Calculated properties

Crystal	Case	Theory	Remark	Result
amorphous In-Zn oxide (In:Zn = 1:3)	O atom (bonded to 1 In and 3 Zn at 2.01 to 2.13 Å), defect-free, quenched sample 5	HSE06 on r2SCAN geometries	such values missed their lab check; a learned potential made the glass; the sign means little, as η is near 1	C_Q(¹⁷O) 1.39 MHz
Ga₂O₃ with an amorphous structure	O atom (bonded to 3 Ga at 1.88 to 1.96 Å), pristine, quenched model 7	HSE06 on r2SCAN geometries	such values missed their lab check; a learned potential made the glass	C_Q(¹⁷O) 4.69 MHz
indium zinc oxide (amorphous, 5 In per 1 Zn)	O atom (bonded to 4 In at 2.13 to 2.23 Å) (the higher in coupling of 2 such), pristine, quenched model 3	HSE06 on r2SCAN geometries	such values missed their lab check; a learned potential made the glass	C_Q(¹⁷O) 2.28 MHz
indium gallium oxide (amorphous, 1 In per 2 Ga)	O atom (bonded to 4 Ga; 2.56 Å from the defect) at interstitial H (charge +1; as a hydroxyl; nearest metals Ga at 2.3 Å, Ga at 2.5 Å, Ga at 2.6 Å, In at 2.8 Å and In at 2.9 Å)	LAK on r2SCAN geometries	such values missed their lab check; a learned potential made the glass	C_Q(¹⁷O) 2.34 MHz
gallium zinc oxide (amorphous, 1 Ga per 2 Zn)	O atom (bonded to 4 Zn; 2.71 Å from the defect) at interstitial H (charge -1; as H on metal; nearest metals Zn at 1.6 Å, Zn at 1.7 Å, Zn at 2.3 Å, Zn at 2.5 Å and Ga at 2.9 Å)	LAK on r2SCAN geometries	such values missed their lab check; a learned potential made the glass; usually not the lowest form at this charge	C_Q(¹⁷O) -2.59 MHz
gallium zinc oxide (amorphous, 2 Ga per 1 Zn)	O atom (bonded to 1 Ga and 2 Zn; 2.85 Å from the defect) at interstitial H (charge -1; as H on metal; nearest metals Zn at 1.7 Å, Zn at 1.7 Å, Ga at 2.5 Å, Ga at 3.1 Å and Ga at 3.3 Å)	LAK on r2SCAN geometries	such values missed their lab check; a learned potential made the glass; usually not the lowest form at this charge; includes a lasting rearrangement of the glass	C_Q(¹⁷O) 4.50 MHz
amorphous In-Zn oxide (In:Zn = 1:1)	O atom (bonded to 2 In and 2 Zn at 1.90 to 2.21 Å), defect-free, quenched sample 5	r²SCAN	such values missed their lab check; a learned potential made the glass	C_Q(¹⁷O) -1.31 MHz; asymmetry parameter of the nuclear quadrupole interaction 0.63
amorphous InGaZnO4 (cooled at 3 K/ps)	O atom (bonded to 2 In, 1 Ga and 1 Zn; 3.98 Å from the defect) at interstitial H (charge +1; as a hydroxyl; nearest metals Ga at 2.3 Å, Ga at 2.6 Å, In at 2.8 Å, Zn at 2.9 Å and In at 3.0 Å)	LAK on r2SCAN geometries	such values missed their lab check; a learned potential made the glass; includes a lasting rearrangement of the glass	C_Q(¹⁷O) 3.29 MHz
indium gallium oxide (amorphous, 1 In per 1 Ga)	O atom (bonded to 3 Ga; 3.83 Å from the defect) at an O vacancy holding one H (charge -1; as H on metal; the missing O was bonded to 1 In and 2 Ga; nearest metals Ga at 2.0 Å, Ga at 2.2 Å, In at 2.3 Å, In at 2.8 Å and In at 3.5 Å)	HSE06 on r2SCAN geometries	such values missed their lab check; a learned potential made the glass; metals trap two of the electrons, and in HSE06 such forms are almost never as stable as charge +1; includes a lasting rearrangement of the glass	C_Q(¹⁷O) 4.26 MHz
gallium zinc oxide (amorphous, 5 Ga per 1 Zn)	O atom (bonded to 3 Ga; 3.07 Å from the defect) at an O vacancy with one H 3.9 Å away (charge -1; as H on metal; the missing O was bonded to 2 Ga and 2 Zn; the metals nearest to the vacant site are Ga at 1.4 Å, Ga at 1.7 Å, Ga at 2.1 Å, Ga at 3.0 Å and Ga at 3.6 Å)	r²SCAN	such values missed their lab check; a learned potential made the glass; metals trap two of the electrons	C_Q(¹⁷O) -5.81 MHz; asymmetry parameter of the nuclear quadrupole interaction 0.88
amorphous In-Ga-Zn oxide (In:Ga:Zn = 5:1:3)	O atom (bonded to 2 In and 2 Zn; 2.99 Å from the defect) at an O vacancy (charge +2; the missing O was bonded to 3 In and 1 Zn; nearest metals Zn at 2.2 Å, In at 2.4 Å, In at 2.5 Å, In at 2.6 Å and In at 3.0 Å)	r²SCAN	such values missed their lab check; a learned potential made the glass	C_Q(¹⁷O) -1.61 MHz; asymmetry parameter of the nuclear quadrupole interaction 0.87
amorphous In-Ga-Zn oxide (In:Ga:Zn = 10:1:1)	O atom (bonded to 3 In; 3.52 Å from the defect) at an O vacancy with one H 3.1 Å away (charge -1; as H on metal; the missing O was bonded to 4 In; the metals nearest to the vacant site are In at 1.7 Å, In at 1.9 Å, In at 2.2 Å, In at 3.1 Å and In at 3.7 Å)	HSE06 on r2SCAN geometries	such values missed their lab check; a learned potential made the glass; it may ionize in a larger cell; metals trap two of the electrons, and in HSE06 such forms are almost never as stable as charge +1	C_Q(¹⁷O) 4.83 MHz
indium zinc oxide (amorphous, 1 In per 2 Zn)	O atom (bonded to 3 In and 1 Zn; 2.64 Å from the defect) at interstitial H (charge -1; as H on metal; nearest metals Zn at 1.6 Å, In at 1.8 Å, Zn at 2.4 Å, Zn at 2.9 Å and Zn at 3.1 Å)	HSE06 on r2SCAN geometries	such values missed their lab check; a learned potential made the glass; usually not the lowest form at this charge	C_Q(¹⁷O) 1.89 MHz
amorphous In-Ga-Zn oxide (In:Ga:Zn = 1:4:1)	O atom (bonded to 1 In, 2 Ga and 1 Zn; 2.89 Å from the defect) at an O vacancy (charge 0; the missing O was bonded to 2 Ga; nearest metals Ga at 1.7 Å, Ga at 1.7 Å, Zn at 2.7 Å, Ga at 2.9 Å and Zn at 3.1 Å)	LAK on r2SCAN geometries	such values missed their lab check; a learned potential made the glass	C_Q(¹⁷O) -2.72 MHz
amorphous In-Ga oxide (In:Ga = 1:5)	O atom (bonded to 1 In and 2 Ga; 2.96 Å from the defect) at interstitial H (charge -1; as a hydroxyl; nearest metals Ga at 2.2 Å, Ga at 2.3 Å, In at 2.7 Å, Ga at 3.3 Å and Ga at 3.6 Å)	HSE06 on r2SCAN geometries	such values missed their lab check; a learned potential made the glass; the structure isn't a minimum in HSE06; it may ionize in a larger cell; metals trap two of the electrons, and in HSE06 such forms are almost never as stable as charge +1	C_Q(¹⁷O) 5.83 MHz
amorphous InGaZnO_x (In/Ga/Zn molar ratio 3/2/1)	O atom (bonded to 2 In and 1 Ga at 1.82 to 2.17 Å), pristine, quenched model 4	r²SCAN	such values missed their lab check; a learned potential made the glass	C_Q(¹⁷O) 3.27 MHz; asymmetry parameter of the nuclear quadrupole interaction 0.81
amorphous In-Ga oxide (In:Ga = 2:1)	O atom (bonded to 1 In and 2 Ga; to 2 In and 2 Ga without the defect; 2.53 Å from the defect) at interstitial H (charge -1; as H on metal; nearest metals In at 1.7 Å, In at 2.7 Å, In at 2.9 Å, In at 3.3 Å and In at 3.4 Å)	LAK on r2SCAN geometries	such values missed their lab check; a learned potential made the glass; usually not the lowest form at this charge; includes a lasting rearrangement of the glass	C_Q(¹⁷O) 6.08 MHz
amorphous In-Zn oxide (In:Zn = 2:1)	O atom (bonded to 2 In and 2 Zn; 3.12 Å from the defect) at interstitial H (charge -1; as H on metal; nearest metals Zn at 1.7 Å, In at 2.1 Å, In at 2.2 Å, In at 3.0 Å and In at 3.0 Å)	LAK on r2SCAN geometries	such values missed their lab check; a learned potential made the glass; usually not the lowest form at this charge	C_Q(¹⁷O) -3.09 MHz
amorphous InGaZnO_x (In/Ga/Zn molar ratio 5/1/6)	O atom (bonded to 1 In, 1 Ga and 1 Zn at 1.85 to 2.12 Å), pristine, quenched model 5	r²SCAN	such values missed their lab check; a learned potential made the glass; the sign means little, as η is near 1	C_Q(¹⁷O) 4.67 MHz; asymmetry parameter of the nuclear quadrupole interaction 0.98
gallium zinc oxide (amorphous, 1 Ga per 5 Zn)	O atom (bonded to 1 Ga and 3 Zn; 3.08 Å from the defect) at an O vacancy holding one H (charge +1; as H on metal; the missing O was bonded to 4 Zn; nearest metals Zn at 1.9 Å, Zn at 2.0 Å, Zn at 2.0 Å, Zn at 2.4 Å and Zn at 3.1 Å)	r²SCAN	such values missed their lab check; a learned potential made the glass	C_Q(¹⁷O) 5.40 MHz; asymmetry parameter of the nuclear quadrupole interaction 0.14
amorphous InGaZnO_x (In/Ga/Zn molar ratio 1/3/2)	O atom (bonded to 1 In, 1 Ga and 2 Zn; 2.92 Å from the defect) at interstitial H (charge -1; as a hydroxyl; nearest metals Ga at 2.4 Å, Zn at 2.4 Å, In at 2.7 Å, Ga at 3.0 Å and Ga at 3.0 Å)	HSE06 on r2SCAN geometries	such values missed their lab check; a learned potential made the glass; metals trap two of the electrons, and in HSE06 such forms are almost never as stable as charge +1	C_Q(¹⁷O) -2.62 MHz
amorphous InGaZnO_x (In/Ga/Zn molar ratio 3/1/1)	O atom (bonded to 1 In and 2 Ga; 3.97 Å from the defect) at an O vacancy (charge 0; the missing O was bonded to 1 In and 2 Ga; nearest metals In at 1.4 Å, Ga at 1.8 Å, Ga at 2.3 Å, In at 3.5 Å and In at 3.5 Å)	r²SCAN	such values missed their lab check; a learned potential made the glass; it may ionize in a larger cell	C_Q(¹⁷O) 4.10 MHz; asymmetry parameter of the nuclear quadrupole interaction 0.71
amorphous In-Ga-Zn oxide (In:Ga:Zn = 2:1:3)	O atom (bonded to 1 In, 1 Ga and 2 Zn; 2.99 Å from the defect) at an O vacancy (charge 0; the missing O was bonded to 1 In and 3 Zn; nearest metals In at 1.4 Å, Zn at 1.9 Å, Zn at 2.0 Å, Zn at 2.2 Å and Zn at 3.2 Å)	LAK on r2SCAN geometries	such values missed their lab check; a learned potential made the glass	C_Q(¹⁷O) -1.84 MHz
amorphous In-Zn oxide (In:Zn = 1:5)	O atom (bonded to 3 Zn; 2.81 Å from the defect) at an O vacancy holding one H (charge +1; as H on metal; the missing O was bonded to 4 Zn; nearest metals Zn at 1.9 Å, Zn at 2.0 Å, Zn at 2.1 Å, Zn at 2.1 Å and Zn at 3.5 Å)	LAK on r2SCAN geometries	such values missed their lab check; a learned potential made the glass	C_Q(¹⁷O) 4.22 MHz